BaGaInSn₂Sr₂ (#44) by MACE-MPA-0 (machine-learned potential) → energy of mixing ΔE_mix (reference states: Ba₃InGaSn₂ and Sr₃InGaSn₂, both in space group Imm2) 17.18 meV atom⁻¹
Ni3Pt3Al2 (Fmmm) by HSE06 (remark: doubtful: the cell isn't fully relaxed) → calculated bandgap energy 0.0 eV
Fe₂LaNi₇Y₂ (#5) by r2SCAN → density ρ 7.744 g/cm3, average nearest-neighbor distance 2.552 Å, a-axis length 8.900 Å, lattice constant b 4.923 Å, c-axis length 8.750 Å, β (conventional cell) 110.1 °
LaIrSbO (P4/nmm), (100) surface, 6.3 Å film by PBEsol → DOS near EF (about ±0.2 eV) 0.530 states/eV per atom
As₂Ga₃Sb (101̄0) surface (#157), 18.5 Å thin film by HSE06 → valence band maximum below the vacuum level 5.0 eV
ZrAuGe2 (P4/nmm), (101) surface, 14.4 Å film by PBEsol → work function 4.8 eV
HfSn4S2Se8 (P3m1), P substituting for S (site 2 of 2), 25% P by HSE06+D3(BJ) (remark: doubtful: the cells may differ in a second way, such as a distortion that only some of them made, so their differences needn't come from the stated change) → calculated HOMO-LUMO gap 0.000 eV
FePd4Co4 (C2/m) by HSE06 (remark: doubtful: it includes the strain energy of another functional's geometry) → ΔHf -0.3 eV per atom
La3RhAg2In3 (P31m), neutral In-on-Ag antisite, 27-atom cell by HSE06 → DOS near EF (about ±0.4 eV) 0.682 states/eV per atom
B2 CdLu (1 1 0) surface, 15.3 Å thin film by HSE06 (remark: doubtful: it includes the strain energy of another functional's geometry) → surface formation energy 1.1 J/m^2
HfMgZn (1 0 0) surface (#129), 4.8 Å thin film by PBEsol → surface formation energy 1.5 J/m^2
Ge₃HfN₈Si₂ (#12), neutral germanium antisite on the silicon site (Ge_Si), 28 atoms/cell by r2SCAN → average outward relaxation of the first-neighbor shell around the defect 0.067 Å, maximum host-atom displacement Δr_max 0.083 Å
ZnLuAlSeTe3 (P1) by r2SCAN → calculated bandgap energy 1.4 eV
Mn2Pd5Cu (I4/mmm), Ni substituting for Cu, 1 in 4 by HSE06 → substitution energy 0.0 eV
C₂NO₃Ti₆ (#12), neutral oxygen vacancy (V_O) (site 2 of 2), pure-element reservoirs, 36-atom supercell by MACE-MPA-0 (machine-learned potential) → formation energy E_f 5.2 eV
tetragonal SiS2 (I-42d), V substituting for Si, 1 in 8 by PBEsol → total magnetization of the cell 1 Bohr magnetons, maximum atom-resolved spin moment 0.899 Bohr magnetons
MgPtZr₂, (110)-oriented film, roughly 12 angstroms thick by r2SCAN → DOS near EF (about ±0.2 eV) 0.653 states/eV per atom
Ag₂In₂S₃Te (#5) by revTPSS (remark: doubtful: it includes the strain energy of another functional's geometry) → energy of mixing ΔE_mix (reference states: AgInTe₂ and AgInS₂, both in space group I4̄2d) 14.42 meV atom⁻¹
Al₂PrSi₂ (101̄1) surface (#164), 6.4 Å thin film by PBEsol → spin polarisation of the electronic states near the Fermi level 79.55 %, maximum atom-resolved spin moment 2.126 Bohr magnetons
Ac₂H₄S₂Sr (#139) by r2SCAN → ΔHf -1.4 eV per atom
N₄YZr₄ (0 0 1) surface (#87), 4.5 Å thin film by WC (remark: doubtful: it includes the strain energy of another functional's geometry) → surface formation energy 1.7 J/m^2
CGe₃ (#166) by r²SCAN+D3(BJ)-ATM → DOS near EF (about ±0.2 eV) 0.069 states/eV per atom
BaTiO₃ (barium titanium oxide) (#15) by TM → calculated bandgap energy 4.3 eV; vs measured: BaTiO3 (perovskite, P4mm): band gap 3.3 eV (approximate)
Mo₂NbSe₄Te₂, chromium-on-molybdenum substitution (Cr_Mo) (next to 6 Se) in a sheet, 1 in every 6 substituted by r2SCAN → doped-site bond distance d_avg, averaged over the 6 nearest neighbours 2.456 Å
CdZnO2 (Pna21), (100) surface, 5.9 Å film by HSE06 → E_vac − E_CBM 4.2 eV
Ni5Cu6 (C2/m), (001) surface, 10.7 Å film by MS-PBEl → DOS near EF (about ±0.2 eV) 1.107 states/eV per atom
Cu₃Ni (#123) by LDA → DOS near EF (about ±0.2 eV) 0.581 states/eV per atom, mean Fermi speed 4.903 10⁵ m/s
CaCoMnGe2 (I-4m2), (100) surface, 3.9 Å film by PBEsol+SOC → DOS near EF (about ±0.2 eV) 0.755 states/eV per atom, maximum atom-resolved spin moment 3.273 Bohr magnetons, largest absolute orbital contribution to an atom's magnetic moment 0.028 Bohr magnetons
Cu₅S₇Si₂ (#1), silver-on-copper substitution (Ag_Cu) (site 3 of 3), 1 in every 10 substituted by r2SCAN → DOS near EF (about ±0.4 eV) 0.436 states/eV per atom
CoMoNbTi (0 1 0) surface (#44), 4.3 Å thin film by PET-OMat-S (machine-learned potential) → surface formation energy 1.8 J/m^2
Mn (P63/mmc), (0001) surface, 9.9 Å film by WC → DOS near EF (about ±0.2 eV) 1.141 states/eV per atom
In₂Se₆Ta₃ (101̄1) surface (#155), 15.1 Å thin film by PBEsol → work function 4.1 eV